Computed values

compound & case & method & Bader charge of the reacting I atom at the transition state [e] \\
\hline
bare TiN(100) & reaction TiI4 → TiI3* + I*, 1.16 nm² cell & r2SCAN+rVV10 & -0.62 \\